Task: estimate the r²SCAN+rVV10 result for hexagonal Cl₃Cs₂Na (space group No. 194).
Answer: ρ 2.88 g/cm^3 and cohesive energy (E_coh) 3.20 eV/atom

Q: What does rev-vdW-DF2 give for orthorhombic H₂Lu₂SeTe (space group No. 26)?
A: The E_f is -1.22 eV/atom.

Q: What does r2SCAN give for orthorhombic BPt₂ (space group No. 58)?
A: The net magnetic moment μ is 0.00 μB/atom.

Q: What does r2SCAN give for Mn3ThN4 (space group I-42m)?
A: The E_f is -0.86 eV/atom.